Simulation summary

According to HSE06, BaCdOPo(11-20) surface (P63mc) (8.9 Å film) has an E_surf of 0.25 J/m2.
According to HSE06, Ag4Zn2Ga5 (C2/m) (remark: doubtful: it includes the strain energy of another functional's geometry) has a formation energy from the elements of 0.00 eV/atom.
At the SG4 level, Hf3VAl2C2(11-20) surface (P3m1) (6.3 Å film) shows a density of electronic states g(E) within roughly 0.2 eV on either side of the Fermi level of 0.662 states/eV per atom.
According to r2SCAN, a Hf_Ta^{0} center in Hf2TiTaN (P4/mmm) (30-atom cell) has a mean outward relaxation of the nearest neighbours around the defect of 0.025 Å and a maximum host-atom displacement of 0.041 Å.
At the HSE06 level, Sr2GeO4(0 1 0) surface (Fddd) (5.2 Å film) shows a calculated minimum direct band gap of 4.294 eV.
According to HSE06+D3(BJ), NiNb2S4Se2 (C2/m) (remark: doubtful: it includes the strain energy of another functional's geometry) has a formation energy from the elements of -0.97 eV/atom.
At the PBEsol+D3(BJ) level, the (001) surface of MgBi2O6 (P42/mnm) (14.7 Å film) shows an electron affinity χ of 6.55 eV.
According to r2SCAN, Pb2Cd6Se4TeS3 (Fmm2) has a volume per atom of 30.8 Å^3/atom.
According to HSE06, Ti5Ru4Al (P4/mmm) has a density of electronic states g(E) within roughly 0.2 eV on either side of the Fermi level of 0.410 states/eV per atom.
According to optB88-vdW, the (100) surface of Ca2Pt2Ge (Fdd2) (4.9 Å film) (remark: doubtful: it includes the strain energy of another functional's geometry) has an E_surf of 1.19 J/m2.
At the MACE-MPA-0 (machine-learned potential) level, Nb2CrRu (P4/mmm) shows a G_VRH of 73.32 GPa, an E_Hill of 200.2 GPa, a C11 of 397.5 GPa, a C12 of 165.7 GPa, a C13 of 176.7 GPa and a C33 of 393.9 GPa.
According to r²SCAN+D3(BJ), Zr2S3Se (C2/m) has a volume per atom of 24.1 Å^3/atom.
According to PBEsol, V5Se2S2(0 0 1) surface (C2/m) (6.4 Å film) has a density of electronic states g(E) within roughly 0.2 eV on either side of the Fermi level of 0.881 states/eV per atom, a spin polarization near the Fermi level of 29.92 % and a largest local magnetic moment (spin contribution) of 0.980 μ_B.
According to r²SCAN+SOC, RhAu3Cu4(1 0 0) surface (C2/m) (8.0 Å film) has a calculated E_g of 0.00 eV.
According to AM05, SrSnO3(1 1 0) surface (Cmcm) (6.1 Å film) (remark: doubtful: it includes the strain energy of another functional's geometry) has an E_surf of 1.10 J/m2.
At the PET-OMat-S (machine-learned potential) level, an Ir_Co^{0} center (site 4 of 5) in IrCo5 (Cm) (36-atom cell, Co-rich) shows an E_f of 0.01 eV.